{"compound": "Rb2CaMgF6", "space_group": "P4/mbm", "method": "r²SCAN", "high-frequency dielectric constant ε∞ (r2SCAN)": 2.12}
{"compound": "MnCo10Ga9", "space_group": "I4/m", "method": "r²SCAN", "E_f [eV/atom]": -0.19}
{"compound": "monoclinic HgGa2O4", "space_group": "C2/m", "system": "(310) surface plane", "method": "r²SCAN", "surface energy γ [J/m^2]": 0.81}
{"compound": "orthorhombic Ta2SbO6F3", "space_group": "I222", "method": "HSE06", "calculated energy band gap [eV]": 5.29}
{"compound": "LiCuGa2S4", "space_group": "I-42m", "method": "r²SCAN", "calculated energy band gap [eV]": 1.59}
{"compound": "SmPS4", "space_group": "I41/acd", "method": "r²SCAN", "G [GPa]": 23, "Young's modulus (Y) [GPa]": 59}
{"compound": "BaMg2(AsO4)2", "space_group": "R-3", "method": "r²SCAN", "G [GPa]": 47, "Young's modulus (Y) [GPa]": 114}
{"compound": "Co3RuAl4", "space_group": "R-3m", "method": "r²SCAN", "E_f [eV/atom]": -0.59}
{"compound": "Ba2TaSbO6", "space_group": "R3", "method": "r²SCAN", "G [GPa]": 32, "Young's modulus (Y) [GPa]": 81}
{"compound": "La2BeGeO6", "space_group": "Fm-3m", "method": "HSEsol", "magnetic moment per atom [μB/atom]": 0.00}
{"compound": "tetragonal Mg2Hf4TiNbN8", "space_group": "I4/mmm", "method": "r²SCAN", "magnetic moment per atom [μB/atom]": 0.00}
{"compound": "Ac4Be3O9", "space_group": "Aem2", "method": "r²SCAN", "volume per atom [Å³ per atom]": 14.0}
{"compound": "orthorhombic Na2RuNbO6", "space_group": "Imma", "method": "r²SCAN", "volume per atom [Å³ per atom]": 13.5}
{"compound": "monoclinic Ir2BiSb5", "space_group": "C2/m", "system": "(010) surface plane", "method": "RPBE", "H adsorption energy (RPBE) [eV]": -0.03}
{"compound": "orthorhombic Y2MnIr2", "space_group": "Immm", "system": "elements: metals", "method": "r²SCAN", "ΔE for the lowest-energy site swap of two unlike atoms [eV]": 1.34}
{"compound": "rhombohedral Ni5Pt3O12", "space_group": "R3c", "method": "r²SCAN+U", "mass density [g cm⁻³]": 8.73, "formation energy with respect to competing phases [meV atom⁻¹]": 29, "electronic DOS g(EF) [per eV per atom]": 0.28}